Relaxed structures from a DFT study of an O vacancy near the interface of Al2O3 on cation-terminated In0.5Ga0.5As(001)

They can include metastable forms and reference structures, such as a clean host or a free molecule. Learned potentials proposed many of the starting structures, and made any amorphous part.

A reaction's end (Al58As48Ga28H4In28O97, charge +2), relaxed in r2SCAN:
263
Lattice="11.849 0 0 0 11.7451 0 0.4268 0.5867 31.418" pbc="T T T"
In 6.547 5.652 0.026
In 0.539 0.081 0.128
Ga 9.091 3.126 0.093
O 7.923 10.591 0.161
Ga 2.698 3.319 0.268
In 11.446 6.596 0.295
In 6.162 0.041 0.489
Ga 2.956 9.134 0.876
Ga 9.009 9.264 0.887
As 4.412 4.749 1.513
As 7.668 1.809 1.663
As 10.264 4.697 1.66
As 1.569 7.453 1.84
As 7.553 7.469 1.764
As 1.723 1.678 1.856
As 10.585 10.773 1.906
As 4.444 10.617 2.025
In 0.06 3.217 3.127
In 5.943 3.267 3.079
Ga 9.047 0.369 3.229
Ga 3.12 6.072 3.198
Ga 8.901 6.065 3.251
In 6.021 8.958 3.306
In 0.115 9.103 3.335
Ga 3.036 0.342 3.418
As 1.703 4.631 4.638
As 7.661 10.543 4.626
As 4.487 1.803 4.729
As 10.325 1.841 4.722
As 7.534 4.626 4.699
As 4.347 7.586 4.737
As 10.313 7.567 4.679
As 1.707 10.546 4.807
In 6.059 0.242 6.133
In 0.109 6.122 6.118
Ga 8.974 9.074 6.129
In 11.901 0.309 6.163
Ga 3.05 3.218 6.158
Ga 8.933 3.227 6.185
In 5.986 6.132 6.171
Ga 3.044 9.076 6.233
As 7.604 1.728 7.648
As 1.677 1.76 7.627
As 4.384 4.679 7.645
As 10.33 4.689 7.618
As 1.659 7.599 7.647
As 7.589 7.632 7.611
As 4.432 10.56 7.637
As 10.313 10.55 7.613
Ga 3.04 0.284 9.069
Ga 8.967 0.259 9.095
In 5.987 3.203 9.085
In 11.91 3.21 9.093
Ga 3.025 6.141 9.094
Ga 8.963 6.164 9.054
In 5.994 9.076 9.107
In 11.894 9.08 9.079
As 7.589 4.706 10.528
As 1.643 10.57 10.525
As 4.388 1.746 10.561
As 10.328 1.727 10.578
As 1.643 4.705 10.565
As 4.394 7.588 10.573
As 10.311 7.6 10.562
As 7.593 10.545 10.57
Ga 2.98 9.074 11.945
In 6.023 0.31 12.011
Ga 3.013 3.233 11.978
Ga 8.945 3.238 11.971
Ga 8.933 9.048 12.004
In 11.929 0.264 12.056
In 6.012 6.14 12.05
In 11.903 6.155 12.055
As 4.367 10.53 13.364
As 1.655 1.824 13.488
As 7.597 1.825 13.481
As 4.385 4.652 13.489
As 10.297 4.658 13.508
As 1.631 7.672 13.513
As 10.278 10.507 13.472
As 7.614 7.592 13.558
Ga 3.067 0.29 14.773
Ga 8.963 0.309 14.859
Ga 3.001 6.141 14.871
In 5.946 9.13 14.866
In 5.949 3.199 15.004
In 11.857 3.212 15.018
Ga 8.944 6.056 15.023
In 11.773 9.019 15.007
As 1.568 10.711 16.191
As 7.422 10.77 16.266
As 4.486 1.508 16.421
As 1.607 4.802 16.394
As 4.431 7.57 16.352
As 10.334 1.604 16.47
As 7.593 4.564 16.549
As 10.282 7.49 16.612
Ga 2.918 3.02 17.42
Ga 2.846 9.065 17.374
Ga 8.673 9.12 17.486
In 6.301 6.45 17.789
In 0.384 0.491 17.969
Ga 8.856 2.856 17.963
O 1.513 7.965 18.145
In 0.248 6.274 18.209
In 6.149 0.357 18.281
O 7.291 8.17 18.392
O 1.589 2.183 18.508
O 4.235 4.03 18.588
H 3.737 4.87 18.761
O 7.911 1.451 18.887
H 9.607 3.678 19.052
O 2.789 10.025 19.083
O 8.721 10.144 19.136
H 3.347 6.201 19.39
Al 1.359 8.955 19.572
O 5.689 10.31 19.629
O 4.213 0.796 19.721
O 0.661 4.69 19.664
Al 7.174 9.319 19.743
O 5.981 5.861 19.828
Al 0.998 3.009 19.939
Al 5.452 4.176 19.947
O 11.539 9.386 19.87
O 11.614 11.819 19.923
Al 10.178 10.655 20.114
Al 4.007 10.805 20.135
O 6.791 3.201 20.431
O 11.742 6.997 20.427
Al 8.112 1.605 20.679
O 11.436 2.483 20.815
Al 3.794 2.013 20.897
Al 3.181 6.722 20.884
O 2.308 8.22 20.886
O 2.268 2.864 21.134
O 9.524 0.436 21.169
Al 0.456 5.561 21.178
O 7.19 8.251 21.199
O 4.458 3.665 21.287
Al 6.217 6.739 21.363
Al 11.037 8.368 21.351
O 9.634 9.567 21.437
O 7.004 0.535 21.55
Al 11.525 0.829 21.625
O 8.836 3.038 21.712
O 2.149 5.607 21.835
O 3.234 10.537 21.798
O 4.561 6.88 21.948
Al 10.509 3.301 22.072
Al 7.26 3.766 22.059
O 11.061 4.952 22.282
O 1.318 0.846 22.45
O 4.209 1.108 22.367
Al 2.998 4.078 22.418
O 6.972 5.488 22.38
Al 2.236 9.133 22.4
O 9.932 7.41 22.476
Al 8.521 8.562 22.486
O 0.429 9.005 22.539
Al 5.897 1.043 22.75
Al 9.216 11.435 22.838
O 11.005 11.392 22.994
Al 2.807 11.849 23.055
O 11.151 2.276 23.314
O 6.599 2.65 23.262
Al 10.303 6.076 23.544
O 4.204 4.731 23.621
O 2.94 8.059 23.617
O 8.561 10 23.642
O 1.656 3.734 23.65
Al 3.872 6.529 23.797
O 7.666 7.72 23.837
Al 11.922 10.191 23.826
O 8.944 1.104 23.91
Al 1.129 2.019 23.86
O 1.932 10.344 24.04
Al 7.21 6.058 24.112
O 8.947 5.179 24.219
O 6.267 12.169 24.391
O 2.793 1.208 24.48
Al 7.45 1.736 24.543
O 11.805 6.367 24.463
O 5.388 6.834 24.653
Al 1.218 5.102 24.762
Al 10.378 1.684 24.968
Al 2.492 8.94 25.083
Al 8.233 8.957 25.096
Al 5.043 4.539 25.205
O 6.798 4.73 25.207
O 2.694 5.927 25.216
O 11.089 9.562 25.226
O 12.146 1.434 25.3
O 6.418 9.55 25.382
O 9.544 7.558 25.529
Al 8.569 4.145 25.711
Al 11.467 7.769 25.725
O 10.299 3.381 25.795
Al 5.473 8.155 25.876
Al 6.15 11.209 25.913
Al 3.717 1.415 25.977
O 7.917 2.496 25.989
O 4.65 2.966 25.961
O 1.312 8.323 26.193
O 3.806 8.721 26.195
O 9.79 0.495 26.291
O 1.093 4.298 26.337
O 4.627 11.761 26.562
O 8.654 9.702 26.683
Al 10.348 10.508 26.719
O 4.574 5.333 26.846
Al 0.794 1.034 26.906
Al 2.676 5.094 27.04
O 6.636 7.447 27.041
Al 11.472 3.658 27.128
O 11.19 6.568 27.066
Al 9.424 6.659 27.056
O 12.148 11.155 27.082
O 2.439 1.469 27.213
O 8.723 5.071 27.233
O 7.006 12.059 27.232
Al 8.507 1.297 27.402
Al 2.667 8.087 27.604
Al 4.901 3.656 27.744
O 11.577 2.054 27.899
O 1.964 6.454 27.967
Al 7.679 8.841 28.039
Al 5.644 6.331 28.107
O 3.164 3.814 28.23
O 10.873 9.434 28.208
O 4.225 7.537 28.394
O 6.085 9.692 28.395
Al 5.476 12.097 28.402
O 4.966 2.082 28.466
O 8.702 2.702 28.497
O 6.273 4.634 28.475
Al 12.158 6.203 28.471
O 8.907 7.476 28.461
Al 0.433 10.369 28.631
Al 8.012 4.259 28.728
O 11.795 4.492 28.71
O 2.039 9.51 28.68
Al 3.14 1.959 28.834
O 9.308 12.094 28.863
O 3.777 11.903 29.197
Al 10.705 1.329 29.298
Al 5.244 8.556 29.424
Al 10.031 8.475 29.474
O 8.486 9.529 29.5
O 6.26 7.125 29.716
O 11.486 7.197 29.687
O 11.851 11.715 29.747
Al 3.083 10.462 29.785
Al 8.149 11.181 29.826
O 1.737 2.123 29.943
O 6.573 12.004 29.855
Al 0.662 3.534 30.066
O 8.346 4.774 30.434
O 10.915 2.659 30.574
O 4.235 9.357 30.589
H 4.124 3.211 30.694
O 1.525 4.657 31.085
O 10.473 8.802 31.193
O 2.181 10.739 31.261

A reaction's end (Al58As48Ga28H4In28O97, charge +2), relaxed in r2SCAN:
263
Lattice="11.849 0 0 0 11.7451 0 0.4268 0.5867 31.418" pbc="T T T"
In 6.58 5.617 0.036
In 0.539 0.072 0.123
Ga 9.126 3.099 0.093
O 7.956 10.612 0.136
Ga 2.723 3.281 0.269
In 11.461 6.594 0.305
In 6.176 0.043 0.445
Ga 2.974 9.145 0.89
Ga 9.02 9.267 0.87
As 4.423 4.728 1.514
As 7.678 1.795 1.659
As 10.283 4.684 1.66
As 1.586 7.455 1.842
As 7.57 7.464 1.756
As 1.725 1.661 1.86
As 10.592 10.764 1.911
As 4.476 10.624 2.021
In 0.068 3.203 3.136
In 5.95 3.249 3.082
Ga 9.048 0.356 3.232
Ga 3.129 6.059 3.195
Ga 8.909 6.055 3.249
In 6.033 8.946 3.303
In 0.117 9.089 3.34
Ga 3.045 0.329 3.417
As 1.708 4.62 4.642
As 7.663 10.53 4.635
As 4.487 1.79 4.735
As 10.325 1.828 4.727
As 7.536 4.617 4.698
As 4.351 7.577 4.736
As 10.315 7.554 4.686
As 1.71 10.533 4.808
In 6.052 0.225 6.14
In 0.105 6.102 6.122
Ga 8.971 9.056 6.139
In 11.897 0.29 6.167
Ga 3.047 3.201 6.165
Ga 8.928 3.215 6.188
In 5.98 6.116 6.174
Ga 3.039 9.059 6.236
As 1.668 1.742 7.634
As 10.32 4.674 7.626
As 7.579 7.614 7.621
As 4.42 10.544 7.643
As 10.307 10.534 7.624
As 7.595 1.718 7.653
As 4.377 4.663 7.655
As 1.649 7.58 7.651
Ga 8.95 0.244 9.101
Ga 3.025 0.262 9.08
In 5.979 3.188 9.099
In 11.891 3.184 9.101
Ga 3.006 6.118 9.101
Ga 8.949 6.144 9.067
In 5.978 9.057 9.113
In 11.879 9.051 9.09
As 1.629 10.538 10.537
As 4.373 1.728 10.567
As 10.308 1.705 10.592
As 1.613 4.685 10.574
As 7.584 4.685 10.552
As 4.377 7.564 10.576
As 10.281 7.59 10.582
As 7.566 10.537 10.576
In 5.998 0.294 12.033
Ga 2.986 3.208 11.979
Ga 8.927 3.205 12.006
Ga 2.965 9.039 11.957
Ga 8.896 9.045 12.021
In 6 6.13 12.056
In 11.857 6.12 12.066
In 11.894 11.963 12.061
As 4.346 10.498 13.381
As 1.643 1.762 13.468
As 7.574 1.792 13.521
As 4.376 4.63 13.473
As 1.588 7.642 13.514
As 10.217 10.505 13.505
As 10.265 4.629 13.553
As 7.561 7.611 13.584
Ga 2.994 6.124 14.84
Ga 3.045 11.993 14.798
In 5.947 9.19 14.942
Ga 8.919 0.291 14.955
In 5.878 3.137 15.014
In 11.849 3.12 15.003
Ga 8.869 6.053 15.022
In 11.723 8.998 14.997
As 1.476 10.704 16.203
As 1.735 4.619 16.317
As 4.305 7.644 16.341
As 4.503 1.404 16.433
As 7.387 10.792 16.441
As 10.284 1.638 16.518
As 7.471 4.592 16.552
As 10.237 7.447 16.605
Ga 2.671 9.066 17.45
Ga 3.011 2.891 17.558
Ga 8.634 9.055 17.552
In 6.126 6.484 17.747
In 0.268 6.05 17.912
In 0.318 0.464 18.011
Ga 8.837 3.036 17.972
O 1.484 7.766 18.185
O 1.528 2.141 18.516
O 7.24 8.072 18.455
In 6.091 0.453 18.567
O 7.951 1.634 18.895
H 9.73 3.9 18.911
H 2.866 6.315 18.899
O 4.107 3.368 19.015
O 2.605 9.912 19.146
H 2.885 5.622 19.197
O 8.669 10.049 19.238
O 4.116 0.659 19.635
O 0.628 4.733 19.625
Al 1.231 8.583 19.718
O 5.598 10.198 19.701
Al 7.095 9.26 19.769
Al 1.004 3.042 19.921
O 11.436 9.287 19.857
Al 5.216 4.326 19.966
O 11.564 11.752 19.97
O 6.877 4.022 20.119
O 5.125 6.174 20.06
Al 10.164 10.576 20.142
Al 3.889 10.7 20.124
Al 8.274 1.541 20.636
Al 3.815 2.139 20.6
O 12.091 7.159 20.643
O 11.436 2.452 20.76
O 2.583 8.143 20.887
Al 3.551 6.716 20.992
O 6.732 0.884 21.125
O 2.302 2.95 21.091
Al 0.65 5.587 21.164
O 7.224 8.248 21.247
O 9.445 12.075 21.197
O 8.837 3.057 21.533
O 4.623 3.608 21.453
Al 6.181 6.83 21.541
Al 11.082 8.4 21.459
Al 11.588 0.825 21.617
O 9.693 9.621 21.597
O 2.397 5.559 21.695
Al 7.254 3.882 21.82
O 3.241 10.526 21.833
Al 10.519 3.329 21.985
O 4.151 1.182 22.187
O 11.155 4.97 22.191
O 4.645 7.09 22.302
O 1.345 0.904 22.415
O 7.022 5.551 22.394
Al 2.343 9.082 22.403
Al 3.12 4.034 22.461
O 9.959 7.392 22.479
Al 8.543 8.542 22.549
O 0.538 9.088 22.524
Al 5.828 1.227 22.566
Al 9.346 11.302 22.873
O 11.099 11.423 23.014
Al 2.856 11.931 22.985
O 6.705 2.73 23.089
O 11.149 2.336 23.271
Al 10.395 6.03 23.495
O 1.678 3.798 23.627
O 4.224 4.797 23.696
O 2.868 8.073 23.743
O 8.564 9.971 23.714
O 8.987 1.049 23.814
Al 1.157 2.074 23.821
O 7.662 7.701 23.875
Al 12.042 10.245 23.858
Al 3.872 6.588 23.958
Al 7.339 6.013 24.123
O 1.988 10.444 24.127
O 6.272 0.484 24.183
O 9.035 5.154 24.191
O 2.846 1.331 24.399
Al 7.502 1.765 24.36
O 11.851 6.366 24.457
Al 1.257 5.104 24.807
Al 10.399 1.677 24.916
O 5.372 6.806 24.853
O 12.173 1.421 25.238
O 6.876 4.742 25.239
Al 8.225 8.935 25.155
Al 2.496 9.048 25.166
O 11.134 9.56 25.197
Al 5.104 4.66 25.266
O 2.705 5.933 25.322
O 6.419 9.572 25.388
O 9.56 7.564 25.559
Al 8.629 4.115 25.705
Al 11.495 7.774 25.736
O 7.979 2.453 25.847
O 10.345 3.364 25.786
Al 6.152 11.282 25.75
Al 3.747 1.494 25.916
O 4.691 3.039 25.962
Al 5.479 8.2 25.977
O 1.325 8.341 26.246
O 9.824 12.218 26.227
O 3.811 8.781 26.266
O 1.123 4.271 26.358
O 4.639 11.806 26.425
O 8.68 9.698 26.712
Al 10.374 10.497 26.704
Al 0.822 1.028 26.851
O 4.603 5.346 26.937
Al 11.495 3.642 27.131
Al 2.705 5.084 27.088
O 11.226 6.551 27.065
Al 9.459 6.652 27.076
O 6.677 7.484 27.105
O 12.177 11.152 27.07
O 7.012 12.053 27.127
O 2.464 1.479 27.156
O 8.773 5.054 27.228
Al 8.521 1.27 27.313
Al 2.682 8.078 27.639
Al 4.934 3.651 27.763
O 11.606 2.029 27.873
O 1.99 6.441 28.019
Al 7.709 8.841 28.068
Al 5.677 6.335 28.153
O 10.905 9.415 28.193
O 3.189 3.785 28.255
Al 5.518 12.062 28.338
O 4.992 2.05 28.428
O 8.684 2.676 28.403
O 4.257 7.552 28.419
O 6.115 9.713 28.433
O 6.312 4.628 28.505
Al 12.176 6.186 28.484
O 8.941 7.461 28.486
Al 0.458 10.357 28.618
Al 8.044 4.236 28.715
O 11.81 4.471 28.715
O 2.051 9.496 28.711
Al 3.165 1.922 28.793
O 9.333 12.076 28.796
O 3.809 11.86 29.121
Al 10.734 1.292 29.263
Al 10.068 8.468 29.477
Al 5.275 8.566 29.454
O 8.528 9.527 29.516
O 11.502 7.182 29.698
O 11.859 11.684 29.745
O 6.282 7.128 29.753
Al 3.11 10.457 29.788
Al 8.186 11.187 29.799
O 6.617 12.021 29.805
O 1.764 2.078 29.917
Al 0.694 3.495 30.05
O 8.387 4.735 30.425
O 10.932 2.622 30.547
O 4.257 9.362 30.611
H 4.16 3.16 30.716
O 1.551 4.61 31.081
O 10.506 8.804 31.197
O 2.223 10.766 31.266

A reaction's end (Al58As48Ga28H4In28O97, charge +2), relaxed in HSE06:
263
Lattice="11.849 0 0 0 11.7451 0 0.4268 0.5867 31.418" pbc="T T T"
In 6.519 5.651 0.031
In 0.543 0.071 0.131
Ga 9.076 3.128 0.084
O 7.905 10.576 0.152
Ga 2.687 3.308 0.261
In 11.425 6.595 0.293
In 6.161 0.025 0.493
Ga 2.953 9.128 0.856
Ga 8.99 9.251 0.876
As 4.411 4.728 1.52
As 7.659 1.799 1.663
As 10.261 4.69 1.659
As 1.556 7.453 1.832
As 7.539 7.455 1.77
As 1.713 1.671 1.855
As 10.578 10.757 1.897
As 4.445 10.602 2.024
In 0.052 3.209 3.128
In 5.944 3.254 3.084
Ga 9.044 0.36 3.225
Ga 3.112 6.066 3.19
Ga 8.899 6.056 3.253
In 6.015 8.947 3.311
In 0.109 9.097 3.332
Ga 3.034 0.332 3.414
As 1.692 4.625 4.634
As 7.652 10.535 4.626
As 4.486 1.793 4.729
As 10.326 1.829 4.721
As 7.528 4.618 4.7
As 4.344 7.574 4.737
As 10.315 7.561 4.68
As 1.697 10.539 4.804
In 6.055 0.234 6.133
In 0.105 6.115 6.117
Ga 8.97 9.066 6.129
In 11.898 0.301 6.163
Ga 3.044 3.211 6.155
Ga 8.93 3.217 6.186
In 5.982 6.123 6.17
Ga 3.039 9.066 6.231
As 7.595 1.72 7.649
As 1.669 1.753 7.627
As 4.384 4.671 7.645
As 10.332 4.681 7.617
As 1.65 7.591 7.648
As 7.58 7.623 7.611
As 10.314 10.543 7.613
As 4.433 10.551 7.636
Ga 3.038 0.276 9.067
Ga 8.964 0.252 9.096
In 5.983 3.196 9.085
In 11.908 3.204 9.094
Ga 3.023 6.133 9.095
Ga 8.96 6.155 9.054
In 5.991 9.069 9.106
In 11.891 9.074 9.079
As 7.582 4.697 10.529
As 1.638 10.562 10.527
As 4.389 1.738 10.561
As 10.33 1.72 10.578
As 1.636 4.697 10.567
As 4.397 7.582 10.575
As 10.313 7.594 10.561
As 7.585 10.538 10.571
Ga 2.979 9.067 11.948
In 6.019 0.303 12.012
Ga 3.01 3.223 11.98
Ga 8.943 3.23 11.972
In 6.011 6.133 12.05
Ga 8.931 9.041 12.004
In 11.929 0.26 12.054
In 11.902 6.152 12.054
As 4.368 10.526 13.37
As 1.65 1.814 13.494
As 7.589 1.816 13.483
As 4.388 4.645 13.489
As 10.299 4.656 13.505
As 1.626 7.665 13.517
As 10.283 10.502 13.47
As 7.608 7.585 13.558
Ga 3.063 0.28 14.786
Ga 8.964 0.302 14.858
Ga 3.003 6.134 14.873
In 5.945 9.124 14.865
In 5.947 3.194 15.004
In 11.855 3.213 15.013
Ga 8.945 6.052 15.023
In 11.775 9.021 15.006
As 1.558 10.707 16.21
As 7.428 10.752 16.267
As 4.494 1.502 16.429
As 1.607 4.79 16.397
As 4.435 7.567 16.352
As 10.329 1.614 16.463
As 7.583 4.566 16.548
As 10.294 7.482 16.608
Ga 2.92 3.01 17.434
Ga 2.845 9.056 17.385
Ga 8.679 9.103 17.495
In 6.298 6.45 17.797
In 0.365 0.506 17.965
Ga 8.84 2.853 17.968
In 0.259 6.269 18.205
O 1.515 7.955 18.158
In 6.162 0.341 18.266
O 7.289 8.164 18.398
O 1.58 2.184 18.514
O 4.234 4.024 18.603
H 3.744 4.863 18.76
O 7.89 1.452 18.895
H 9.597 3.674 19.058
O 2.805 10.006 19.09
O 8.73 10.129 19.138
H 3.355 6.208 19.398
Al 1.367 8.944 19.585
O 5.701 10.323 19.625
O 4.202 0.793 19.732
O 0.648 4.688 19.666
Al 7.178 9.316 19.744
O 5.976 5.859 19.831
Al 0.998 3.01 19.946
O 11.557 9.392 19.89
O 11.596 11.822 19.91
Al 5.447 4.176 19.963
Al 10.182 10.646 20.122
Al 4.011 10.806 20.138
O 6.791 3.211 20.441
O 11.748 6.998 20.426
Al 8.108 1.601 20.686
O 11.44 2.478 20.823
Al 3.79 2.006 20.911
Al 3.184 6.719 20.895
O 2.316 8.217 20.897
O 2.268 2.865 21.138
O 9.521 0.426 21.172
Al 0.452 5.561 21.178
O 7.189 8.248 21.199
O 4.455 3.655 21.297
Al 6.22 6.735 21.366
Al 11.047 8.365 21.358
O 9.639 9.552 21.433
O 7.006 0.54 21.564
Al 11.527 0.822 21.619
O 8.841 3.035 21.71
O 2.146 5.603 21.834
O 3.234 10.54 21.799
O 4.566 6.876 21.952
Al 10.513 3.297 22.075
Al 7.269 3.766 22.063
O 11.06 4.95 22.284
O 4.214 1.103 22.378
Al 2.997 4.08 22.422
O 6.979 5.488 22.381
Al 2.242 9.137 22.404
O 1.318 0.847 22.452
O 9.937 7.405 22.477
Al 8.527 8.555 22.484
O 0.437 8.996 22.547
Al 5.902 1.048 22.761
Al 9.226 11.433 22.84
O 11.015 11.383 22.979
Al 2.806 11.85 23.058
O 11.151 2.279 23.322
O 6.613 2.65 23.266
Al 10.304 6.076 23.548
O 4.203 4.739 23.622
O 2.949 8.061 23.613
O 8.568 9.995 23.633
O 1.659 3.734 23.654
Al 3.879 6.533 23.798
O 7.669 7.721 23.838
Al 11.928 10.187 23.821
O 8.96 1.095 23.916
Al 1.127 2.021 23.859
O 1.937 10.34 24.034
Al 7.217 6.058 24.113
O 8.948 5.184 24.225
O 6.279 12.174 24.398
O 2.789 1.206 24.484
Al 7.468 1.733 24.538
O 11.806 6.365 24.465
O 5.391 6.837 24.658
Al 1.223 5.106 24.761
Al 10.379 1.697 24.982
Al 2.496 8.936 25.075
Al 8.239 8.961 25.092
Al 5.043 4.556 25.208
O 6.798 4.735 25.206
O 2.697 5.931 25.213
O 11.099 9.569 25.226
O 12.146 1.451 25.304
O 6.425 9.56 25.389
O 9.551 7.564 25.525
Al 8.571 4.153 25.718
Al 11.47 7.774 25.721
O 10.303 3.395 25.804
Al 5.479 8.163 25.878
Al 6.159 11.219 25.924
Al 3.718 1.43 25.979
O 7.936 2.499 25.975
O 4.641 2.985 25.963
O 1.317 8.327 26.184
O 3.809 8.732 26.185
O 9.796 0.507 26.304
O 1.095 4.313 26.336
O 4.641 11.787 26.567
O 8.665 9.71 26.672
Al 10.357 10.517 26.715
O 4.571 5.347 26.845
Al 0.795 1.048 26.907
Al 2.676 5.108 27.036
O 6.64 7.455 27.041
Al 11.48 3.67 27.129
O 11.191 6.583 27.067
Al 9.426 6.672 27.053
O 12.15 11.171 27.08
O 2.44 1.479 27.212
O 8.718 5.088 27.234
O 7.014 12.074 27.24
Al 8.512 1.315 27.407
Al 2.671 8.1 27.594
Al 4.891 3.675 27.74
O 11.582 2.068 27.902
O 1.967 6.47 27.963
Al 7.691 8.856 28.03
Al 5.644 6.344 28.103
O 3.159 3.829 28.226
O 10.885 9.448 28.205
O 4.229 7.553 28.379
O 6.103 9.692 28.395
Al 5.479 12.132 28.402
O 4.96 2.106 28.468
O 8.677 2.725 28.486
O 6.263 4.65 28.469
Al 12.163 6.216 28.467
O 8.912 7.491 28.456
Al 0.442 10.383 28.623
Al 7.997 4.276 28.727
O 11.801 4.505 28.707
O 2.049 9.53 28.664
Al 3.137 1.977 28.832
O 9.308 12.127 28.879
O 3.785 11.92 29.19
Al 10.722 1.333 29.3
Al 5.25 8.563 29.412
Al 10.038 8.487 29.464
O 8.504 9.552 29.478
O 6.244 7.124 29.723
O 11.499 7.21 29.686
O 11.861 11.721 29.745
Al 3.095 10.477 29.769
Al 8.143 11.195 29.815
O 1.733 2.128 29.94
O 6.57 12.021 29.858
Al 0.658 3.536 30.062
O 8.322 4.777 30.44
O 10.905 2.671 30.564
O 4.236 9.364 30.571
H 4.121 3.203 30.686
O 1.52 4.648 31.087
O 10.452 8.782 31.191
O 2.193 10.748 31.244
